Simulation summary

Q: What does PBE0-D3(BJ) on a saddle from the learned potential OrbMol-v2 give for the gas-phase ligand exchange RuCp2 + Al(CH3)3 → Ru(CH3)Cp + Al(CH3)2Cp (remark: not checked against measurements; DFT didn't confirm this saddle)?
A: The transition-state electronic energy relative to the separated reactants (singlet path, step 1 of 2) is 136.7 kJ/mol.

Task: estimate the ωB97M-V on a saddle from the learned potential OrbMol-v2 result for the gas-phase conversion of Ir(CH₂CHCH₂)(CO)₃ to Ir(SiH₃)(CO)₃ via silylation by Si₂H₆ with release of SiH₃CH₂CHCH₂ (remark: not checked against measurements; DFT didn't confirm this saddle).
Answer: transition-state electronic energy relative to the separated reactants (singlet path, step 1 of 2) 71.3 kJ/mol

Task: estimate the PBE0-D3(BJ) on a saddle from the learned potential OrbMol-v2 result for the formation of RuO(C₆H₆) and N₂ from Ru(C₆H₆) and N₂O by gas-phase O-atom transfer (remark: not checked against measurements; DFT didn't confirm this saddle).
Answer: transition-state electronic energy relative to the separated reactants (triplet path, step 1 of 2) -14.4 kJ/mol

Q: What does PBE0-D3(BJ) on a saddle from the learned potential OrbMol-v2 give for the gas-phase protolysis Ru(C2H5)Cp(CO)2 + HCl → RuCpCl(CO)2 + C2H6 (remark: not checked against measurements; DFT didn't confirm this saddle)?
A: The transition-state electronic energy relative to the separated reactants (singlet path, step 2 of 2) is 59.9 kJ/mol.

Task: estimate the PBE0-D3(BJ) on a saddle from the learned potential OrbMol-v2 result for the gas-phase ligand exchange IrF6 + Zn(C2H5)2 → Ir(C2H5)F5 + Zn(C2H5)F (remark: not checked against measurements; DFT didn't confirm this saddle; strong spin-orbit coupling is left out).
Answer: transition-state electronic energy relative to the separated reactants (quartet path, step 1 of 2) -145.9 kJ/mol

Task: estimate the PBE0-D3(BJ) on a saddle from the learned potential OrbMol-v2 result for the vapor-phase conversion of Pt(CH₃)₂ into PtH(CH₃)₂Cl via HCl oxidative addition (remark: not checked against measurements; DFT didn't confirm this saddle).
Answer: transition-state electronic energy relative to the separated reactants (singlet path, step 2 of 2) -50.2 kJ/mol

Task: estimate the r2SCAN-D4 on a saddle from the learned potential OrbMol-v2 result for the gas-phase silylation RhCl3 + Si2H6 → Rh(SiH3)Cl2 + SiH3Cl (remark: not checked against measurements; DFT didn't confirm this saddle; a ground state's spin is unsure).
Answer: transition-state electronic energy relative to the separated reactants (triplet path) -89.2 kJ/mol

Task: estimate the ωB97M-V on a saddle from the learned potential OrbMol-v2 result for the gas-phase reaction MoOF4 + Si(NH2)3 → MoF4 + Si(O)(NH2)3 (second reactant: a molecular model of a K centre, which is a threefold Si with an unpaired electron; surface modeled: silicon nitride) (remark: not checked against measurements; DFT didn't confirm this saddle).
Answer: transition-state electronic energy relative to the separated reactants (doublet path, step 2 of 2) 64.0 kJ/mol

Task: estimate the r2SCAN-D4 on a saddle from the learned potential OrbMol-v2 result for the exchange reaction IrCl(CO)₃(g) + Al(CH₃)₃(g) → Ir(CH₃)(CO)₃(g) + Al(CH₃)₂Cl(g) (remark: not checked against measurements; DFT didn't confirm this saddle).
Answer: transition-state electronic energy relative to the separated reactants (singlet path) -35.9 kJ/mol

Task: estimate the r2SCAN-D4 on a saddle from the learned potential OrbMol-v2 result for the gas-phase reaction Si(OCH3)3(CH2CH2CH3) + SiH(NH2)3 → SiH(OCH3)2(CH2CH2CH3) + Si(NH2)3(OCH3) (second reactant: a molecular model of a hydride on nitride; surface modeled: silicon nitride) (remark: not checked against measurements; DFT didn't confirm this saddle).
Answer: transition-state electronic energy relative to the separated reactants (singlet path) 64.3 kJ/mol

Q: What does ωB97M-V on a saddle from the learned potential OrbMol-v2 give for the vapor-phase conversion of Fe(CO)₄ into FeH₂(CO)₄ via H₂ oxidative addition (remark: not checked against measurements; DFT didn't confirm this saddle)?
A: The transition-state electronic energy relative to the separated reactants (triplet path) is 161.8 kJ/mol.

Q: What does PW6B95-D3(BJ) on a saddle from the learned potential OrbMol-v2 give for the gas-phase addition RuOF4 + BH3 → RuH(BH2O)F4 (remark: not checked against measurements; DFT didn't confirm this saddle)?
A: The transition-state electronic energy relative to the separated reactants (singlet path, step 1 of 2) is 1.6 kJ/mol and the transition-state electronic energy relative to the separated reactants (singlet path, step 2 of 2) is -25.9 kJ/mol.

Q: What does ωB97M-V on a saddle from the learned potential OrbMol-v2 give for the vapor-phase conversion of CuCl into CuH(SiH₃)Cl via SiH₄ oxidative addition (remark: not checked against measurements; DFT didn't confirm this saddle)?
A: The transition-state electronic energy relative to the separated reactants (triplet path) is 329.5 kJ/mol.

Task: estimate the PBE0-D3(BJ) on a saddle from the learned potential OrbMol-v2 result for the bimolecular gas-phase abstraction step Cl + Al(CH₃)₃ → Al(CH₂)(CH₃)₂ + HCl (remark: not checked against measurements; DFT didn't confirm this saddle).
Answer: transition-state electronic energy relative to the separated reactants (doublet path) -47.6 kJ/mol

Task: estimate the PW6B95-D3(BJ) on a saddle from the learned potential OrbMol-v2 result for the insertion MoO₂I₂(g) + SiF₂(g) → MoO₂(SiF₂I)I(g) (remark: not checked against measurements; DFT didn't confirm this saddle).
Answer: transition-state electronic energy relative to the separated reactants (singlet path, step 1 of 2) -19.2 kJ/mol and transition-state electronic energy relative to the separated reactants (singlet path, step 2 of 2) -66.7 kJ/mol

Task: estimate the ωB97M-V on a saddle from the learned potential OrbMol-v2 result for the insertion TiCl₄(g) + SiF₂(g) → Ti(SiClF₂)Cl₃(g) (remark: not checked against measurements; DFT didn't confirm this saddle).
Answer: transition-state electronic energy relative to the separated reactants (singlet path) 0.4 kJ/mol

Task: estimate the PW6B95-D3(BJ) on a saddle from the learned potential OrbMol-v2 result for the insertion Al(CH₃)₂Cl(g) + SiF₂(g) → Al(SiClF₂)(CH₃)₂(g) (remark: not checked against measurements; DFT didn't confirm this saddle).
Answer: transition-state electronic energy relative to the separated reactants (singlet path, step 2 of 2) -65.0 kJ/mol

Q: What does PW6B95-D3(BJ) on a saddle from the learned potential OrbMol-v2 give for the bimolecular gas-phase abstraction step Br + Si₂H₆ → SiH₃SiH₂ + HBr (remark: not checked against measurements; DFT didn't confirm this saddle)?
A: The transition-state electronic energy relative to the separated reactants (doublet path) is -17.1 kJ/mol.

Q: What does PBE0-D3(BJ) on a saddle from the learned potential OrbMol-v2 give for the vapor-phase conversion of Ru(C₆H₆) into Ru(C₂H₅)(C₆H₆)I via CH₃CH₂I oxidative addition (remark: not checked against measurements; DFT didn't confirm this saddle; backside and radical paths weren't searched)?
A: The transition-state electronic energy relative to the separated reactants (singlet path) is -36.6 kJ/mol and the transition-state electronic energy relative to the separated reactants (triplet path) is -48.2 kJ/mol.

Task: estimate the r2SCAN-D4 on a saddle from the learned potential OrbMol-v2 result for the exchange reaction RhCl(CO)₂(g) + Zn(C₂H₅)₂(g) → Rh(C₂H₅)(CO)₂(g) + Zn(C₂H₅)Cl(g) (remark: not checked against measurements; DFT didn't confirm this saddle).
Answer: transition-state electronic energy relative to the separated reactants (singlet path, step 2 of 2) -167.0 kJ/mol

Q: What does PBE0-D3(BJ) on a saddle from the learned potential OrbMol-v2 give for the gas-phase oxidative addition Ru(PhEt) + CH3CH2I → Ru(C2H5)(PhEt)I (PhEt: ethylbenzene) (remark: not checked against measurements; DFT didn't confirm this saddle; backside and radical paths weren't searched)?
A: The transition-state electronic energy relative to the separated reactants (singlet path) is -42.7 kJ/mol and the transition-state electronic energy relative to the separated reactants (triplet path) is -59.6 kJ/mol.

Task: estimate the ωB97M-V on a saddle from the learned potential OrbMol-v2 result for the gas-phase conversion of MoOCl₄ to MoO(SiH₃)Cl₃ via silylation by Si₂H₆ with release of SiH₃Cl (remark: not checked against measurements; DFT didn't confirm this saddle).
Answer: transition-state electronic energy relative to the separated reactants (singlet path) 159.7 kJ/mol

Q: What does PBE0-D3(BJ) on a saddle from the learned potential OrbMol-v2 give for the insertion CrO₂Cl₂(g) + SiH₂(g) → CrO₂(SiH₂Cl)Cl(g) (remark: not checked against measurements; DFT didn't confirm this saddle)?
A: The transition-state electronic energy relative to the separated reactants (singlet path, step 1 of 2) is -102.0 kJ/mol and the transition-state electronic energy relative to the separated reactants (singlet path, step 2 of 2) is -236.4 kJ/mol.

Q: What does PBE0-D3(BJ) on a saddle from the learned potential OrbMol-v2 give for the bimolecular gas-phase abstraction step H + NbI₅ → NbI₄ + HI (remark: not checked against measurements; DFT didn't confirm this saddle)?
A: The transition-state electronic energy relative to the separated reactants (doublet path) is 3.8 kJ/mol.